DFT results

crystal, space group, case, functional, remark, result
pyrochlore Gd2Sn2O7, -, "Zr on the Gd site, site fraction 1/8", hybrid DFT (HSE06), doubtful, net μ_spin per cell 48.5 μ_B; maximum site-projected spin moment 6.844 μ_B
CsZnAs, "P-6m2, no. 187", "neutral Cs vacancy, periodic cell with 36 atoms", DFT (r2SCAN), -, calculated largest eigenvalue gap in the neighborhood of the Fermi level 0.839 eV; calculated highest occupied to lowest unoccupied eigenvalue gap 0.000 eV